Calculations on an O atom (bonded to 1 In, 1 Ga and 1 Zn; 3.69 Å from the defect) at an O vacancy (charge +2; the missing O was bonded to 2 In, 1 Ga and 1 Zn; nearest metals Zn at 1.9 Å, Ga at 2.0 Å, In at 2.3 Å, In at 3.1 Å and In at 3.6 Å) in reduced-density amorphous InGaZnO$_4$ (ρ = 5.24 g cm⁻³) with r²SCAN (remark: not checked against measurements; a learned potential made the glass; includes a lasting rearrangement of the glass; without the cell's charged background, about 0.2 eV higher per unit of positive charge; with the core hole its sign may differ) yield an initial-state O 1s core-level binding energy shift relative to the O average in the defect-free film of -0.43 eV and an initial-state O 1s core-level shift (CLS) from the same atom's binding energy in the pristine structure of -0.56 eV. Calculations on the gas-phase reaction SiF3N(CH3)2 → CH3NCH2 + SiHF3 with r2SCAN-D4//PBE0-D3(BJ) (remark: the same calculation in ωB97M-V missed its lab check on main-group barriers) yield an Eyring activation enthalpy at 298 K (single step) of 311.3 kJ/mol. Calculations on gaseous WCl5(NMe2) with PBE0-D3(BJ) yield a permanent dipole moment of 5.37 D, an E(HOMO) of -8.01 eV, a calculated frontier orbital energy gap of 3.46 eV, a zero-point vibrational energy (ZPVE) of 233.6 kJ/mol, a S⦵(298 K) of 503 J/(mol K) and a wavenumber of the strongest IR-active mode in the harmonic approximation of 358 cm⁻¹. Calculations on a free-standing (01-11) film of 6 cation layers cut from hexagonal (P-3m1) La2O3 (indexed using lattice parameters 3.9, 3.9 and 6.1 Å, 2×1 simulation cell, 5 H$_2$O per 55 Å² added to each of the two surfaces) with r2SCAN+rVV10 (remark: not checked against measurements) yield a CN_eff (cation layer 1 from the surface, two-face average) of 7.0, a CN_eff (cation layer 2 from the surface, two-face average) of 6.0 and a CN_eff (cation layer 3 from the surface, two-face average) of 5.9. With DFT-LDA, we obtain for a 5-layer stack of WS2 in AbA BaB CbC BcB CbC stacking (anion positions in capital letters, lowest atomic plane first) (remark: not checked against measurements) an atom-averaged electrostatic potential of layer 2 minus that of layer 1 (counting from the bottom) of 13.0 mV, an atom-averaged electrostatic potential of layer 3 minus that of layer 2 (counting from the bottom) of 78.1 mV, an atom-averaged electrostatic potential of layer 4 minus that of layer 3 (counting from the bottom) of -0.4 mV and an atom-averaged electrostatic potential of layer 5 minus that of layer 4 (counting from the bottom) of -11.8 mV. With r2SCAN+rVV10 with spin–orbit coupling, we obtain for an adatom of Bi on free-standing monolayer 2H-MoSe2 (remark: its spin or shape changed in this method; such values missed their lab check) a transition level ε(0/+1) measured from the VBM of 0.21 eV, a transition level ε(0/+1) measured down from the CBM of 1.25 eV, a vacuum-referenced (+1/0) charge transition level of -5.27 eV, a transition level ε(−1/0) measured from the VBM of 1.86 eV, a transition level ε(−1/0) measured down from the CBM of -0.39 eV and a vacuum-referenced (0/-1) charge transition level of -3.62 eV. Calculations on rutile-phase TiO$_2$ doped substitutionally with 1 B in place of Ti and interstitially with 1 H per 8 formula units (most stable of the configurations tested, unstressed, P1 space group) with r2SCAN+rVV10 (remark: not checked against measurements) yield an ECoN(Ti) of 5.6, a Δr$_{max}$(Ti) from the ideal site of 0.17 Å, a Δr$_{max}$(O) from the ideal site of 0.29 Å, an average bond length at the H sites of 0.983 Å, a shortest bond distance involving hydrogen of 0.983 Å and an ECoN(H) of 1. Calculations on CoH* + H* → Co* + H$_2$* on the silicon-terminated (111) surface of CoSi$_2$ with harmonic transition-state theory on rev-vdW-DF2 (remark: this method missed its lab check on barriers; probably too high; only an estimate, as no saddle converged) yield a log10 of the site-normalized forward rate constant in s⁻¹ at unit coverages, 200 °C of 9.6, a log10 of the site-normalized forward rate constant in s⁻¹ at unit coverages, 300 °C of 10.7, a log10 of the site-normalized forward rate constant in s⁻¹ at unit coverages, 400 °C of 11.5 and a lg(k$_{rev}$/s⁻¹) at 300 °C, site-normalised, unit coverages of 12.2. With PBEsol on HSE06 geometries, we obtain for N$_{i}$ in β-gallia (C2/m, #12) (charge +1, spin 1, about Cs symmetry, nucleus: O with 1 N at 1.22 Å and 1 Ga at 2.01 Å, 1.22 Å from the atom with the most spin) an a$_{iso}$(¹⁷O) of -16.7 MHz, an anisotropic part b of the ¹⁷O hyperfine interaction (A∥ = a$_{iso}$ + 2b) of 27.3 MHz, an eQV_zz/h at the ¹⁷O nucleus of -6.02 MHz and a spin density integrated over the atom's Voronoi cell of 0.608 electrons. Calculations on an O atom (neighbours In at 2.16 Å (which has 6 O), In at 2.19 Å (5 O), In at 2.21 Å (5 O), In at 2.41 Å (6 O); 1.77 Å from the defect) at an O vacancy (charge +2; the missing O was bonded to 3 In; nearest metals In at 1.7 Å, In at 2.3 Å, In at 2.4 Å, In at 3.1 Å and In at 3.3 Å) in a-InGaZnO (In:Ga:Zn = 10:1:1) with HSE06 ΔSCF on r2SCAN geometries (remark: not checked against measurements; a learned potential made the glass; includes a lasting rearrangement of the glass; without the cell's charged background, about 0.2 eV higher per unit of positive charge) yield an E$_B$(O 1s) − ⟨E$_B$(O 1s, defect-free film)⟩ of 0.28 eV. With HSE, we obtain for the O$_{C}$-N$_{C}$ associate in 4H-carborundum (4H polytype, charge 0, spin 1/2, on the hexagonal site of C and the quasi-cubic site of C, about Cs symmetry, nucleus: O with 2 Si at 1.66 Å, part of the defect, 2.4 Å from the atom with the most spin) (remark: this charge is never the stable one) a p-projected spin magnetization within the atom's PAW sphere of 0.052 electrons. With DD-r2SCAN, we obtain for S$_{O}$ in monoclinic hafnium dioxide (most stable configuration of each charge state) (remark: not checked against measurements) a P$_{min}$ (q = 0), lowest principal value of the elastic dipole tensor P$_{ij}$ (P > 0 for expansion) of -3.9 eV, an intermediate eigenvalue of the elastic dipole tensor in charge state 0 (positive for lattice expansion) of 7.8 eV and an elastic dipole tensor, max. principal value (q = 0, > 0 for expansion) of 23.4 eV.